Computed values

1. a-GaZnO (Ga:Zn = 1:2), O atom (bonded to 1 Ga and 2 Zn; 3.33 Å from the defect) at an O vacancy holding one H (charge -1; as H on metal; the missing O was bonded to 4 Zn; nearest metals Zn at 1.8 Å, Zn at 1.8 Å, Zn at 2.0 Å, Zn at 2.2 Å and Ga at 3.1 Å): r²SCAN (remark: not checked against measurements; a learned potential made the glass; it may ionize in a larger cell; metals trap two of the electrons, and in HSE06 such forms are almost never as stable as charge +1; without the cell's charged background, about 0.2 eV higher per unit of positive charge; with the core hole its sign may differ) O 1s XPS binding energy shift (initial-state approximation) referenced to the mean of all O sites in the defect-free film -0.43 eV, initial-state oxygen 1s core-electron binding energy minus that of the same atom without the defect -0.25 eV